crystal & space group & case & functional & normal traction Tn at rigid opening δ = 0.25 Å [GPa] & normal traction Tn at rigid opening δ = 0.36 Å [GPa] & normal traction Tn at rigid opening δ = 0.45 Å [GPa] & normal traction Tn at rigid opening δ = 0.65 Å [GPa] & normal traction Tn at rigid opening δ = 0.9 Å [GPa] & normal traction Tn at rigid opening δ = 1.4 Å [GPa] \\
\hline
Ir & Fm3̄m, cubic & (111) cleavage through a layer of interstitial O, Γ_O = 3.91 nm⁻² (1 per 4 primitive 2D cells), cell charge q = 0, cleaved between atomic planes spaced by 2.22 Å & r²SCAN & 27.9 & 29.8 & 29.2 & 24.7 & 18.0 & 8.70 \\